Calculations on a Ga atom (bonded to 4 O; 3.70 Å from the defect) at an O vacancy holding two H (charge 0; as two H on metals; the missing O was bonded to 1 In, 1 Ga and 1 Zn; nearest metals Ga at 2.0 Å, Zn at 2.2 Å, In at 2.2 Å, Ga at 3.0 Å and Zn at 3.7 Å) in low-density a-InGaZnO4 (ρ = 4.75 g/cm³) with HSE06 on r2SCAN geometries (remark: such values missed their lab check; a learned potential made the glass) yield a quadrupole coupling C_Q of ⁷¹Ga of -12.8 MHz.
With DFT (r2SCAN), we obtain for a Ga atom (bonded to 4 O at 1.82 to 1.88 Å) in a-InGaZnO (In:Ga:Zn = 3:1:2) (melt-quench model no. 4, without defects) (remark: such values missed their lab check; a learned potential made the glass) a quadrupole coupling C_Q of ⁷¹Ga of -13.4 MHz and a field-gradient asymmetry η of 0.24.
With LAK on r2SCAN geometries, we obtain for a Ga atom (bonded to 4 O; 3.96 Å from the defect) at interstitial H (charge -1; as a hydroxyl; nearest metals Ga at 2.3 Å, Zn at 2.6 Å, Ga at 2.7 Å, Zn at 2.9 Å and Zn at 3.3 Å) in a-InGaZnO (In:Ga:Zn = 1:3:2) (remark: such values missed their lab check; a learned potential made the glass; metals trap two of the electrons, and in HSE06 such forms are almost never as stable as charge +1) a quadrupole coupling C_Q of ⁷¹Ga of 17.4 MHz.
With LAK on r2SCAN geometries, we obtain for a Ga atom (bonded to 4 O; 3.25 Å from the defect) at an O vacancy holding one H (charge -1; as H on metal; the missing O was bonded to 3 Ga; nearest metals Ga at 1.3 Å, Ga at 1.8 Å, Ga at 2.5 Å, Ga at 3.0 Å and Ga at 3.1 Å) in amorphous Ga2O3 (remark: such values missed their lab check; a learned potential made the glass; metals trap two of the electrons, and in HSE06 such forms are almost never as stable as charge +1) a quadrupole coupling C_Q of ⁷¹Ga of -6.8 MHz.
Calculations on a Ga atom (bonded to 4 O at 1.84 to 1.89 Å) (the higher in coupling of 2 such) in a-InGaZnO (In:Ga:Zn = 1:4:1) (melt-quench model no. 2, without defects) with r2SCAN with semicore states (remark: such values missed their lab check; a learned potential made the glass) yield a quadrupole coupling C_Q of ⁷¹Ga of -17.3 MHz.
Calculations on a Ga atom (bonded to 4 O at 1.83 to 1.88 Å) in amorphous gallium zinc oxide with an atomic Ga:Zn ratio of 1:1 (melt-quench model no. 2, without defects) with LAK on r2SCAN geometries (remark: such values missed their lab check; a learned potential made the glass) yield a quadrupole coupling C_Q of ⁷¹Ga of 13.7 MHz.
With LAK on r2SCAN geometries, we obtain for a Ga atom (bonded to 4 O; 3.34 Å from the defect) at interstitial H (charge -1; as H on metal; nearest metals In at 1.8 Å, In at 2.0 Å, Ga at 3.3 Å, Ga at 3.4 Å and Ga at 3.5 Å) in amorphous indium gallium oxide with an atomic In:Ga ratio of 3:1 (remark: such values missed their lab check; a learned potential made the glass; usually not the lowest form at this charge; includes a lasting rearrangement of the glass) a quadrupole coupling C_Q of ⁷¹Ga of 13.8 MHz.
Calculations on a Ga atom (neighbours O at 1.90, 1.91, 1.97 and 2.02 Å; H at 1.72 Å; nearest metal Ga at 3.11 Å; 1.72 Å from the defect) at an O vacancy holding one H (charge +1; as H on metal; the missing O was bonded to 1 In and 2 Ga; nearest metals Ga at 2.1 Å, Ga at 2.5 Å, In at 3.1 Å, Ga at 3.2 Å and Ga at 3.6 Å) in amorphous In-Ga oxide (In:Ga = 2:1) with DFT (r2SCAN) (remark: such values missed their lab check; a learned potential made the glass) yield a quadrupole coupling C_Q of ⁷¹Ga of 13.4 MHz and a field-gradient asymmetry η of 0.15.